First-principles data

bulk AlAs (F-43m) in which O substitutes for 6.25% of the As (N_O = 1.4×10²¹ cm⁻³), periodic array of neutral dopants, at the undoped r2SCAN lattice, site symmetry 3m, no spin-orbit coupling; r2SCAN (remark: not checked against measurements); O-projected weight of the conduction-band edge: 0.7 %; conduction band edge spin splitting (minority minus majority): 0.055 eV
InAlP₂ (P-4m2) with 6.25% of the P sites occupied by O (1.4×10²¹ cm⁻³), ordered alloy, periodic array of neutral dopants, at the undoped r2SCAN lattice, no spin-orbit coupling; r2SCAN (remark: not checked against measurements); O-projected weight of the conduction-band edge: 0.6 %; conduction band edge spin splitting (minority minus majority): 0.031 eV